Computed values

According to MS0, Mg3Y2Au4 (space group P-3m1) (remark: doubtful: it includes the strain energy of another functional's geometry) has a formation energy per atom of -0.78 eV/atom.
According to vdW-DF2, a Fe substitutional on Cu (FeCu) in Ag₂CuSnSe₄ (space group I-4, tetragonal) (1 in 4) (remark: doubtful: it includes the strain energy of another functional's geometry) has a substitution energy of -0.40 eV.
According to EAM (force field), the (100) surface of TiFe2Al5 (space group I4/mmm) (7.8 Å film) has a γ_surf of 1.19 J/m^2.
According to PBEsol, a (10-10) film of PtAg5 (about 13 Å thick ({11-20} on the underlying hexagonal axes), with Cu for the outermost Ag) has a near-Fermi-level density of states (DOS, window half-width ≈ 0.2 eV) of 0.320 states/eV per atom.
At the r2SCAN+rVV10 level, an Al substitutional on Si (AlSi) in Ba₃Ga₃Si₂NbO₁₄ (space group P321, trigonal) (1 in 4) shows a total magnetic moment per cell of 1 μ_B and a largest atomic spin magnetic moment of 0.358 μ_B.
At the r2SCAN level, a neutral Ga vacancy (VGa) (9-fold site) in Ag₆InGa₈ (space group R-3, rhombohedral) (30-atom cell) shows an average outward displacement of the defect's nearest neighbors of -0.078 Å and a largest atomic shift in the host crystal of 0.280 Å.
According to PBEsol, a P substitutional on Sb (PSb) (4-fold site) in LaIrPdSb₂ (space group Cmme, orthorhombic) (1 in 12) has a substitution energy of -0.68 eV.
According to PBEsol, a N substitutional on C (NC) in Mn₂FeGaC (space group P2/m, monoclinic) (1 in 6) (remark: doubtful: it relaxed to a cell whose proportions differ from the given one's by over 8%) has a substitution energy of -1.08 eV.